DFT-LDA gives SnSi4Ge2C3 (Imm2) (remark: doubtful: it includes the strain energy of another functional's geometry) an enthalpy of mixing ΔH$_{mix}$ from the Imm2 end members SnSi$_{4}$Ge$_{5}$ and SnSi$_{4}$C$_{5}$ of 315.7 meV per atom.
revPBE predicts that C$_{4}$GeSi$_{4}$Sn (Cm) (remark: doubtful: it includes the strain energy of another functional's geometry) has an enthalpy of mixing ΔH$_{mix}$ from the Imm2 end members SnSi$_{4}$Ge$_{5}$ and SnSi$_{4}$C$_{5}$ of 198.2 meV per atom.